{"formula": "monoclinic Ti6C3O2", "sg": "C2/m", "xc": "MACE-MPA-0 (machine-learned potential)", "Voigt–Reuss–Hill shear modulus [GPa]": 124.4, "modulus of elasticity (Hill average) [GPa]": 311.3, "Poisson's ratio ν_H in the Hill approximation": 0.252, "longitudinal acoustic velocity (polycrystalline average) [km/s]": 8.756, "v_t (polycrystal) [km/s]": 5.045, "elastic-constant Debye temperature T_D [K]": 750.5}
{"formula": "monoclinic digallium pentatelluride", "sg": "C2/m", "xc": "PET-OMAD-S+D3(BJ) (machine-learned potential)", "Voigt–Reuss–Hill shear modulus [GPa]": 20.93, "modulus of elasticity (Hill average) [GPa]": 52.19, "maximum zone-centre vibrational frequency of the computational cell [cm-1]": 241.3, "Poisson's ratio ν_H in the Hill approximation": 0.247}
{"formula": "monoclinic ordered Cu2CoSi0.5Ge0.5O5", "sg": "Cm", "xc": "PET-OMat-S (machine-learned potential)", "Voigt–Reuss–Hill shear modulus [GPa]": 36.29, "modulus of elasticity (Hill average) [GPa]": 97.55, "maximum zone-centre vibrational frequency of the computational cell [cm-1]": 906.7, "ΔH_mix relative to Cu2CoSiO5 (C2/m) and Cu2CoGeO5 (C2/m) [meV per atom]": 1.191, "Poisson's ratio ν_H in the Hill approximation": 0.344, "longitudinal acoustic velocity (polycrystalline average) [km/s]": 5.609}
{"formula": "Mn2Ir2Ni5", "sg": "C2/m", "xc": "MACE-MPA-0 (machine-learned potential)", "Voigt–Reuss–Hill shear modulus [GPa]": 96.67, "modulus of elasticity (Hill average) [GPa]": 248.5, "maximum zone-centre vibrational frequency of the computational cell [cm-1]": 235.5, "Poisson's ratio ν_H in the Hill approximation": 0.285, "longitudinal acoustic velocity (polycrystalline average) [km/s]": 5.206, "v_t (polycrystal) [km/s]": 2.853}
{"formula": "Zr3MoZn2", "sg": "Cmmm", "xc": "SevenNet-0 (machine-learned potential)", "Voigt–Reuss–Hill shear modulus [GPa]": 15.90, "modulus of elasticity (Hill average) [GPa]": 45.44, "maximum zone-centre vibrational frequency of the computational cell [cm-1]": 162.0, "Poisson's ratio ν_H in the Hill approximation": 0.429, "longitudinal acoustic velocity (polycrystalline average) [km/s]": 4.163, "v_t (polycrystal) [km/s]": 1.467}
{"formula": "tetragonal Fe5Co3PdNi", "sg": "P4mm", "xc": "SevenNet-l3i5 (machine-learned potential)", "Voigt–Reuss–Hill shear modulus [GPa]": 64.77, "modulus of elasticity (Hill average) [GPa]": 170.5, "second-order elastic constant C11 [GPa]": 217.2, "second-order elastic constant C12 [GPa]": 94.44, "second-order elastic constant C13 [GPa]": 145.8, "second-order elastic constant C33 [GPa]": 186.0}
{"formula": "orthorhombic Mg2YNi", "sg": "Cmcm", "xc": "SevenNet-l3i5 (machine-learned potential)", "Voigt–Reuss–Hill shear modulus [GPa]": 17.02, "modulus of elasticity (Hill average) [GPa]": 46.92, "Poisson's ratio ν_H in the Hill approximation": 0.378, "longitudinal acoustic velocity (polycrystalline average) [km/s]": 4.689, "v_t (polycrystal) [km/s]": 2.077, "elastic-constant Debye temperature T_D [K]": 254.4}
{"formula": "tetragonal LaTi2Ga4", "sg": "I4/mmm", "xc": "PET-MAD-S 1.6 (machine-learned potential)", "Voigt–Reuss–Hill shear modulus [GPa]": 43.66, "modulus of elasticity (Hill average) [GPa]": 110.8, "second-order elastic constant C11 [GPa]": 150.8, "second-order elastic constant C12 [GPa]": 56.02, "second-order elastic constant C13 [GPa]": 51.92, "second-order elastic constant C33 [GPa]": 107.9}
{"formula": "ScSb3Se4Te2", "sg": "Pm", "xc": "SevenNet-0+D3(BJ) (machine-learned potential)", "Voigt–Reuss–Hill shear modulus [GPa]": 11.84, "modulus of elasticity (Hill average) [GPa]": 32.44, "Poisson's ratio ν_H in the Hill approximation": 0.370}
{"formula": "monoclinic BeZnTeS", "sg": "Cm", "xc": "PET-MAD-S 1.6 (machine-learned potential)", "Voigt–Reuss–Hill shear modulus [GPa]": 37.72, "modulus of elasticity (Hill average) [GPa]": 94.46, "maximum zone-centre vibrational frequency of the computational cell [cm-1]": 518.9, "ΔH_mix relative to BeZnTe2 (R3m) and BeZnS2 (R3m) [meV per atom]": 69.60, "Poisson's ratio ν_H in the Hill approximation": 0.252, "longitudinal acoustic velocity (polycrystalline average) [km/s]": 4.955}
{"formula": "orthorhombic LaPdAs", "sg": "Cmcm", "xc": "DFT-r2SCAN", "Voigt–Reuss–Hill shear modulus [GPa]": 41.79, "modulus of elasticity (Hill average) [GPa]": 109.9, "Poisson's ratio ν_H in the Hill approximation": 0.315, "longitudinal acoustic velocity (polycrystalline average) [km/s]": 4.424, "v_t (polycrystal) [km/s]": 2.300, "elastic-constant Debye temperature T_D [K]": 271.7}
{"formula": "cubic CaPdBi", "sg": "F-43m", "xc": "PET-OMat-S (machine-learned potential)", "Voigt–Reuss–Hill shear modulus [GPa]": 20.09, "modulus of elasticity (Hill average) [GPa]": 53.73, "second-order elastic constant C11 [GPa]": 88.41, "second-order elastic constant C12 [GPa]": 38.28, "second-order elastic constant C44 [GPa]": 17.32, "Poisson's ratio ν_H in the Hill approximation": 0.337}
{"formula": "rhombohedral K3Ag3SbAs", "sg": "R3m", "xc": "DFT-r2SCAN", "Voigt–Reuss–Hill shear modulus [GPa]": 10.85, "modulus of elasticity (Hill average) [GPa]": 28.26, "ΔH_mix relative to K3Ag3Sb2 (R-3m) and K3Ag3As2 (R-3m) [meV per atom]": 4.172, "Poisson's ratio ν_H in the Hill approximation": 0.303, "longitudinal acoustic velocity (polycrystalline average) [km/s]": 2.918, "v_t (polycrystal) [km/s]": 1.552}
{"formula": "tetragonal Ag5Cu", "sg": "P4/mmm", "xc": "PET-OMat-S (machine-learned potential)", "Voigt–Reuss–Hill shear modulus [GPa]": 21.29, "modulus of elasticity (Hill average) [GPa]": 59.31, "second-order elastic constant C11 [GPa]": 127.2, "second-order elastic constant C12 [GPa]": 59.91, "second-order elastic constant C13 [GPa]": 88.43, "second-order elastic constant C33 [GPa]": 100.4}
{"formula": "orthorhombic ordered CdSe0.5S0.5", "sg": "Cmmm", "xc": "DFT-r2SCAN", "Voigt–Reuss–Hill shear modulus [GPa]": 11.05, "modulus of elasticity (Hill average) [GPa]": 30.95, "ΔH_mix relative to CdSe (P42/mnm) and CdS (P42/mnm) [meV per atom]": 2.580, "Poisson's ratio ν_H in the Hill approximation": 0.400, "longitudinal acoustic velocity (polycrystalline average) [km/s]": 3.681, "v_t (polycrystal) [km/s]": 1.504}
{"formula": "monoclinic Ca2LaYAl4Si4", "sg": "C2/m", "xc": "SevenNet-0 (machine-learned potential)", "Voigt–Reuss–Hill shear modulus [GPa]": 22.98, "modulus of elasticity (Hill average) [GPa]": 60.34, "maximum zone-centre vibrational frequency of the computational cell [cm-1]": 342.0, "ΔH_mix relative to CaLaAl2Si2 (P-3m1) and CaYAl2Si2 (P-3m1) [meV per atom]": 4.508, "Poisson's ratio ν_H in the Hill approximation": 0.313, "longitudinal acoustic velocity (polycrystalline average) [km/s]": 5.048}